DFT results

We ran DFT-r2SCAN on YPtGa2 (Cmcm) and found that its volume per atom is 18 A^3/atom.

We ran DFT-r2SCAN on YCo5P3 (Cmcm) and found that its maximum magnetic moment on an individual atom is 0.89 μB, its saturation magnetisation μ_0M_s is 0.31 T, its abs((N_↑ − N_↓)/(N_↑ + N_↓)) at E_F is 34 % and its energetic preference for ferromagnetism over the lowest-lying alternative ordering is 11 meV per magnetic atom.

We ran DFT-r2SCAN on NaOsO3 (R-3c) and found that its modulus of rigidity (G) is 87 GPa and its E is 225 GPa.

We ran r2SCAN+U on GaCrWO6 (Cmmm) and found that its crystal density is 7.14 g cm⁻³ and its decomposition energy (negative if stable) is 17 meV/atom.

We ran r2SCAN+rVV10 with independent particles and HSE06's gap, where absorption reaches 1 per μm on Cs5Bi3B2S10 (P2/m) (gap: HSE06, wavelength: 589, thickness: 500) (remark: by direct transitions alone, 0.23 eV above the indirect gap) and found that its photon energy at α = 1 × 10⁴ cm⁻¹ is 2.36 eV.

We ran r2SCAN+rVV10 on Y2Mg2S5 (Cmcm) and found that its volume per atom is 21 A^3/atom.

We ran DFT-r2SCAN on CrNiGe (Pnma) and found that its maximum magnetic moment on an individual atom is 3.22 μB, its saturation magnetisation μ_0M_s is 0.00 T, its abs((N_↑ − N_↓)/(N_↑ + N_↓)) at E_F is 0.0 % and its energetic preference for ferromagnetism over the lowest-lying alternative ordering is -23 meV per magnetic atom.

We ran DFT-r2SCAN on LiNdS2(0001) (R-3m) (remark: 4f levels left out) and found that its VBM depth below vacuum is 5.2 eV.

We ran DFT-r2SCAN on Sr2ScAlO5 (Ima2) and found that its volume per atom is 14 A^3/atom.

When Sr2FeO4 (I4/mmm) is calculated with DFT-r2SCAN, the formation energy per atom is -2.5 eV per atom.

We ran DFT-PBE on LaVN3 (Pm-3m) and found that its crystal density is 6.49 g cm⁻³, its energy of cohesion is 5.94 eV per atom and its electronic DOS g(E_F) is 0.50 per eV per atom.

When GeTeSe (I212121) is calculated with DFT-r2SCAN, the volume per atom is 32 A^3/atom.

We ran DFT-HSE06 on KH4Cl5 (I41md) and found that its computed minimum vertical gap between the valence and conduction bands is 7.06 eV.

When Na2BeSi3 (Pmma) is calculated with r2SCAN+rVV10, the bulk modulus B_0 is 47 GPa.

We ran r2SCAN+rVV10 on RbFeF3 (C2/m) and found that its computed minimum vertical gap between the valence and conduction bands is 0.65 eV.

We ran DFT-r2SCAN on Ra5Bi2O9Cl2 (R-3m) and found that its formation energy per atom is -2.2 eV per atom.

We ran G0W0 with spin-orbit coupling on alpha-Hg3S2Cl2 and found that its computed band gap is 3.6 eV. Experiment gives it a band gap of 2.56 eV (indirect).

When PdRhSe2Br2 (C2/m) is calculated with r2SCAN+rVV10, the layer exfoliation energy is 15.8 meV/Å^2.

We ran r2SCAN+U on CeU2O6 (P-3m1) (remark: the magnetic order is undecided) and found that its net magnetic moment μ is 0.4 μ_B/atom.

We ran DFT-PBE on K2SeO3 (P-3m1) and found that its formation energy per atom is -1.5 eV per atom. In the lab, K2SeO3 (phase not stated) shows a formation enthalpy of -979.5 kJ/mol (298 K).

We ran r2SCAN+D4 on Td-MoTe2 and found that its net magnetic moment μ is 0.0 μ_B/atom.

When In2ZrI6 (P21/c) is calculated with DFT-r2SCAN, the formation energy per atom is -0.9 eV per atom.

We ran r2SCAN+rVV10 on LiAuCl2 (R-3m) and found that its formation energy per atom is -1.2 eV per atom.

When Gd2PdO4 (I4/mmm) is calculated with DFT-r2SCAN, the formation energy per atom is -2.8 eV per atom.

When Co9Ga8Ge2 (R-3m) is calculated with DFT-r2SCAN, the maximum magnetic moment on an individual atom is 0.82 μB and the abs((N_↑ − N_↓)/(N_↑ + N_↓)) at E_F is 25 %.

We ran DFT-PBE on GdPdTe (F-43m) and found that its maximum magnetic moment on an individual atom is 6.84 μB, its saturation magnetisation μ_0M_s is 0.00 T, its abs((N_↑ − N_↓)/(N_↑ + N_↓)) at E_F is 0.0 % and its energetic preference for ferromagnetism over the lowest-lying alternative ordering is -7 meV per magnetic atom.

When BiRhSe (P213) is calculated with DFT-HSE06, the computed minimum vertical gap between the valence and conduction bands is 1.04 eV.

We ran DFT-PBEsol on ordered Na0.375Li0.625F (F222) and found that its crystal density is 2.71 g cm⁻³.

We ran r2SCAN+rVV10 on RbTlTe2 (I4/mcm) and found that its bulk modulus B_0 is 20 GPa.

When KIF4 (P2/c) is calculated with PBE0, the computed band gap is 5.5 eV.

We ran r2SCAN, of the electrons alone on Sr2SiS4 (Ama2) and found that its refractive index is 2.081 and its birefringence magnitude is 0.054.

We ran r2SCAN+D4 on SbAsF6 (Pm) and found that its net magnetic moment μ is 0.0 μ_B/atom.